clean Cu(111), ordered monolayer of the alcohol C4H10O (R-OH → RO* + ½ H2, R = butyl), 5.21 molecules/nm², 2 per cell by r2SCAN+rVV10 on rev-vdW-DF2 geometries (remark: not checked against measurements) => reaction energy per molecule (from the uncoated surface and the gas, negative if favourable) -0.61 eV, work function of the uncoated surface 4.95 eV